Crystal; Space group; System; Theory; Result
t-zirconium oxide; -; uniaxial strain ∥ [001]: -3%; PBEsol; "energy relative to the unstrained cell 10.77 meV/atom; uniaxial stress, positive in tension -10.40 GPa"
Li2AgCl3; Immm; +0.8% (100) biaxial strain; MACE-MPA-0+D3(BJ) (machine-learned potential); "energy relative to the unstrained cell 0.515 meV/atom; mean in-plane stress, positive in tension 0.564 GPa"
sinoite (disilicon dinitride oxide); -; +2% (001) biaxial strain; PBE+D3(BJ); "energy relative to the unstrained cell 7.614 meV/atom; mean in-plane stress, positive in tension 5.155 GPa"
Nb4VC5; R-3m; +1% biaxial strain in the (11-20) plane; MACE-MPA-0 (machine-learned potential); "energy relative to the unstrained cell 3.924 meV/atom; mean in-plane stress, positive in tension 5.653 GPa"
W3MoO12; P4/mmm; -1% (001) biaxial strain; SevenNet-0 (machine-learned potential); "energy relative to the unstrained cell 5.556 meV/atom; mean in-plane stress, positive in tension -6.363 GPa"
In3GaN4; Pm; -1.5% (001) biaxial strain; PBE; "energy relative to the unstrained cell 5.096 meV/atom; mean in-plane stress, positive in tension -3.551 GPa"
Sr2ZrRuO6; I4/m; +3% biaxial strain in the (001) plane; MACE-MPA-0 (machine-learned potential); "energy relative to the unstrained cell 18.89 meV/atom; mean in-plane stress, positive in tension 7.294 GPa"
RbCaInP2; P-4m2; -2.4% (001) biaxial strain; PBEsol; "energy relative to the unstrained cell 8.459 meV/atom; mean in-plane stress, positive in tension -1.726 GPa"
GaB2As3; Imm2; +1% equibiaxial strain in (001), other strain components zero; PET-OMat-S (machine-learned potential); "energy relative to the unstrained cell 2.409 meV/atom; mean in-plane stress, positive in tension 2.234 GPa"
Lu2Si2O7; C2/m; +1.2% uniaxial strain along [100]; PBEsol; "energy relative to the unstrained cell 1.164 meV/atom; uniaxial stress, positive in tension 2.657 GPa"
MnFe2Ni9; P-3m1; +3% uniaxial strain along [11-20], other dimensions held; PET-OMat-S (machine-learned potential); "energy relative to the unstrained cell 9.510 meV/atom; uniaxial stress, positive in tension 8.745 GPa"
In3Ga4AlAs8; Pm; +2% biaxial strain in the (001) plane; PBE; "energy relative to the unstrained cell 6.936 meV/atom; mean in-plane stress, positive in tension 2.155 GPa"
SrPbSnTiO6; I-4; -1.5% biaxial strain in the (100) plane; PET-OMat-S (machine-learned potential); "energy relative to the unstrained cell 5.569 meV/atom; mean in-plane stress, positive in tension -4.640 GPa"
WMoTe4; -; sheet, +1% biaxial strain in its plane; Stillinger-Weber (force field); "energy relative to the unstrained cell 2.354 meV/atom; mean in-plane stress, positive in tension 1.006 N/m"
Cd3SeTe2; C222; -4.5% equibiaxial strain in (100), other strain components zero; MACE-MPA-0 (machine-learned potential); "energy relative to the unstrained cell 44.22 meV/atom; mean in-plane stress, positive in tension -5.755 GPa"
Ba2ZrPbO6; P4/mmm; uniaxial strain ∥ [001]: +2%; r2SCAN; "energy relative to the unstrained cell 4.232 meV/atom; uniaxial stress, positive in tension 4.325 GPa"